At the r²SCAN-D4//PBE0-D3(BJ) level, the gas-phase reaction CH3CN → CH2CN + H shows a ΔH_298K of reaction of 374.3 kJ/mol.
According to r2SCAN meta-GGA, Zn in an interstitial position in wurtzite aluminum nitride (P6_3mc, No. 186) (ground-state configuration along the migration path) (remark: a rival form or path lies close; not checked against measurements) has a minimum principal component of the elastic dipole tensor, charge state +2, Fermi level at the valence band maximum (positive for expansion) of 7.8 eV, a middle eigenvalue of the elastic dipole tensor, charge state +2, E_F at the valence band maximum (positive for lattice expansion) of 10.1 eV and an elastic dipole tensor, max. principal value (q = +2, E_F at VBM, > 0 for expansion) of 27.4 eV.
At the ωB97M-V//ωB97X-D3(BJ) level, gaseous CoOI⁻ (anion of: iodooxocobalt) shows a lowest-energy spin multiplicity of 4.
According to scalar-relativistic CCSD(T), a pair of neutral Ni and Mo atoms in vacuum (lowest electronic state found, head-on collision, vs. center-of-mass energy) (remark: not checked against measurements; less sure, as one determinant describes the pair poorly) has a closest-approach distance at 1 eV of 1.739 Å, a closest-approach distance at 3 eV of 1.639 Å, a closest-approach distance at 30 eV of 1.251 Å, a closest-approach distance at 100 eV of 1.014 Å and a closest-approach distance at 300 eV of 0.803 Å.
According to r²SCAN+rVV10//rev-vdW-DF2, CCCC* + C2* formation from open-chain C6* on the Ir(111) slab (chain-C6: a chain of bare carbon atoms) (remark: the same calculation in rev-vdW-DF2 missed its lab check) has an activation energy from the adsorbed reactant of 1.98 eV.
At the PBE0-D3(BJ)//ωB97X-D3(BJ) level, the gas-phase dissociative electron attachment e⁻ + EtSH → CH2CH2SH + H⁻ (parent molecule: ethanethiol) (remark: not checked against measurements) shows a thermochemical onset at 0 K of 3.52 eV.
According to HSE06 on r²SCAN geometries, an In atom (bonded to 6 O; 3.95 Å from the defect) at an O vacancy (charge 0; the missing O was bonded to 3 In and 1 Zn; nearest metals Zn at 1.6 Å, In at 2.0 Å, In at 2.2 Å, In at 2.4 Å and In at 3.6 Å) in amorphous In-Ga-Zn oxide (In:Ga:Zn = 5:1:3) (remark: such values missed their lab check, which had only other elements; a learned potential made the glass; it may ionize in a larger cell) has a ¹¹⁵In nuclear quadrupole coupling constant (C_Q) of 209 MHz.
According to RPBE//rev-vdW-DF2, the reaction MoBr4(g) + 8 SiH2I2(g) → MoSi2(s) + 4 SiI4(g) + 2 SiBr2(g) + 8 H2(g) (remark: this method missed its lab check, putting depositions too far uphill) has a ΔE_el for the reaction of -0.10 eV, a thermodynamic driving force as ΔG of reaction at 200 °C, each gas at 1 bar of -2.38 eV, a thermodynamic driving force as ΔG of reaction at 300 °C, each gas at 1 bar of -2.79 eV and a thermodynamic driving force as ΔG of reaction at 400 °C, each gas at 1 bar of -3.21 eV.
According to HSE06-D3//r²SCAN+rVV10, PCl3 adsorbed on α-cristobalite SiO2(101) with 4.9 single silanols per nm² (coverage 0.61 per nm², intact) (remark: the same calculation in r2SCAN+rVV10 missed its lab check) has a ΔE_ads (negative means binding) of -0.55 eV.
According to r²SCAN + Landauer transport, the Σ3 (110)/(114)[1-10] asymmetric tilt grain boundary in fluorite NiSi2 (remark: this method missed its lab check on pure metals' clean boundaries) has an AR of 3.36 fΩ m², an electron reflection coefficient R (mean), (110) side incidence of 64.4 %, an electron reflection coefficient R (mean), (114) side incidence of 64.1 % and a Landauer conductance per unit area of 0.1914 ×10¹⁵ S/m².
At the rev-vdW-DF2 level, the reaction Al(CH3)I2* → Al(CH3)I* + I* on Mo(110) (remark: this method missed its lab check; a bond is so stretched that an adsorbate may be little more than its pieces; a pose with a barely broken bond is lower; the path may not begin at the reactant's pose) shows an activation energy from the adsorbed reactant of 3.24 eV.
According to ωB97M-V//ωB97X-D3(BJ), gaseous GeBr2I (name: dibromoiodogermyl radical) has a ΔE for cation relaxation from the neutral equilibrium structure of -0.94 eV and a negative-ion energy change on relaxing from the neutral's geometry of -0.82 eV.
According to harmonic transition-state theory on rev-vdW-DF2, the reaction Ru(cyclo[CCHCHCHCH])(Cp)* → Ru(Cp)* + cyclo[CCHCHCHCH]* on Ru(10-11) (remark: this method missed its lab check on barriers) has a log10(k_1/s⁻¹), forward step, T = 200 °C of 7.0, a log10(k_1/s⁻¹), forward step, T = 300 °C of 8.0, a log10(k_1/s⁻¹), forward step, T = 400 °C of 8.7 and a common logarithm of the rate constant of the back reaction in s⁻¹ per site, at 300 °C and unit coverages of 7.0.
At the PBEsol + Boltzmann transport with a constant relaxation time level, Ta3Li2N5 (C2/m, No. 12) (r²SCAN geometry, b < c < a setting) (remark: the same calculation in r2SCAN missed its lab check on Hall coefficients for a constant mean free path; so anisotropic that a polycrystal's value can lie far from the mean) shows a direction-averaged initial slope dρ_H/dB of the ordinary Hall resistivity at 295 K (negative if electron-like) of -2.73 ×10⁻¹⁰ m³/C.
At the rev-vdW-DF2 level, the reaction SiI2N(C(CH3)(NCH(CH3)2))(CH(CH3)2)* → iPr-amd* + SiI2* on Ni/Si-terminated NiSi(111) (iPr-amd: N,N'-diisopropylacetamidinate) (remark: not checked against measurements; the surface itself rearranges; a bond is so stretched that an adsorbate may be little more than its pieces) shows a surface reaction energy ΔE, each adsorbate in its own cell of -0.68 eV.
At the HSE06 at r²SCAN's lattice level, the N-H pair (N_As–H_i) in zincblende gallium(III) arsenide (F-43m, No. 216) (charge +1, C3v symmetry, local vibrational mode: the 2nd highest of 4, a bend or wag of H across its bond to N, 2-fold degenerate) shows a harmonic frequency calculated in the 64-atom host supercell with one k-point of 899 cm^-1.
According to transition-state theory on optB88-vdW//r²SCAN+rVV10, MoOCl4 adsorbed on a full inhibitor layer of acetylacetone (enol) (bound by Hacac + OH* → C5H7O2* + H2O; 3.6 per nm²) on amorphous Al2O3 with 7.2 OH per nm² (1.11 nm² cell, gas at 10 Pa) (remark: not checked against measurements; one patch of a glass that a learned potential made; the adsorbed precursor is ionized, so this holds only at about one per cell; the slab has a lower form; with estimated vibrations) has a log10 of the equilibrium fractional coverage by the intact molecule at 400 °C, ignoring reactions of -5.7.
At the r²SCAN + one-dimensional multiphonon theory with HSE06 coupling level, a substitutional Ag atom in diamond-cubic germanium (net spin moment: 1 μB for charge -2, 0 μB for charge -3) (remark: one charge would lose its carrier to a band; the carrier changes its orbital on the way; from an extrapolated curve; such values missed their lab check badly, and real capture can be far faster) shows a direct multiphonon electron capture cross-section at room temperature, charge state -2 of 3.3e-24 cm².
At the r2SCAN meta-GGA level, an O atom (bonded to 3 In and 1 Zn at 2.02 to 2.26 Å) in amorphous InZnO_x (In/Zn = 2/1) (defect-free, melt-quenched sample 2) (remark: such values missed their lab check; a learned potential made the glass) shows an electric quadrupole coupling constant C_Q of the O-17 nucleus of 2.85 MHz and a η (EFG) of 0.47.
At the RPBE//rev-vdW-DF2 level, Co(CH2CHCH2)(CO)3(ads) → Co(CO)3(ads) + CH2CHCH2(ads) on mixed-terminated (Al/Co) CoAl(110) (remark: this method puts whole depositions too far uphill) shows a surface reaction energy ΔE, each adsorbate in its own cell of -2.49 eV.
At the HSE06 hybrid DFT level, an In atom (bonded to 5 O at 2.09 to 2.29 Å; 3.7 Å from the defect's centre; 0.4 Å into the amorphous InGaZnO4 from the interface) at an O vacancy with added H (charge +1; 2.8 Å into the amorphous SiO2 from the interface) in a stack of SiO2 on InGaZnO4 (both amorphous, model 2) (remark: one small model of the interface; atoms move off their sites) shows a ground-state IAO charge of In of 1.28 e.
At the B3LYP-D4/C-PCM with no outer waters level, [GeCl(OH)3](aq) (tetrahedral coordination, spin singlet) shows a Ge–Cl bond length of 2.153 Å and a Ge–OH bond length of 1.771 Å.
According to PBE0-D3(BJ)/SMD//B3LYP-D4, the aqueous cleavage of the Si-Si bond of Si(SiH3)(PH2)(OH)-SiH3 (a cluster model of silicon with phosphorus) by F⁻ (3 further explicit waters, etchant at 1 mol/L, an alternative to the lowest path found, associative path) (remark: this method missed its lab check) has a Gibbs free energy barrier at 25 °C (largest rise from the reactants or any preceding minimum) of 75.2 kJ/mol.
At the B2GP-PLYP-D3(BJ)//ωB97X-D3(BJ) level, the gas-phase dissociative electron attachment e⁻ + TiCl4(NCMe) → TiCl3(NCMe)⁻ + Cl (NCMe: acetonitrile) (remark: not checked against measurements) shows a thermochemical onset at 0 K of 1.93 eV.